Compound	Space group	Theory	Remark	Result
Zn4Be3S6Se	R3m, rhombohedral	r2SCAN meta-GGA	-	computed minimum direct band gap 3.337 eV
C9H7Sb3	P-1	HSE06+D3(BJ)	doubtful: it includes the strain energy of another functional's geometry	formation energy per atom 0.5 eV atom⁻¹